DFT results

## AuBa2PtZn (space group P21/m)
r2SCAN results
mean Bader charge (Ba): 1.18 e
mean Bader charge (Pt): -1.23 e
mean Bader charge (Au): -1.29 e
mean Bader charge (Zn): 0.15 e

## BaMn2O11Ru4 (space group C2/c)
r²SCAN+U results
mean Bader charge (Ba): 1.62 e
mean Bader charge (Mn): 1.68 e
mean Bader charge (Ru): 1.75 e
mean Bader charge (O): -1.09 e

## CaCd4 (space group Immm)
r2SCAN results
mean Bader charge (Ca): 1.36 e
mean Bader charge (Cd): -0.34 e

## C19H20INO3 (space group P1)
r²SCAN+rVV10 results
mean Bader charge (C): 0.13 e
mean Bader charge (H): 0.15 e
mean Bader charge (O): -1.20 e
mean Bader charge (N): -1.29 e
mean Bader charge (I): -0.72 e

## Cd3Cr8InS16 (space group R3m)
r2SCAN results
mean Bader charge (Cd): 0.93 e
mean Bader charge (In): 1.29 e
mean Bader charge (Cr): 1.41 e
mean Bader charge (S): -0.96 e

## BiNbTi2 (space group P4/mmm)
r2SCAN results
mean Bader charge (Ti): 0.80 e
mean Bader charge (Nb): -0.45 e
mean Bader charge (Bi): -1.16 e

## LiAsSe2 (space group Cc)
r2SCAN results
mean Bader charge (Li): 0.90 e
mean Bader charge (As): 0.54 e
mean Bader charge (Se): -0.72 e

## Ca7N9Si2Ta (space group P21/m)
r2SCAN results
mean Bader charge (Ca): 1.48 e
mean Bader charge (Ta): 2.38 e
mean Bader charge (Si): 3.10 e
mean Bader charge (N): -2.10 e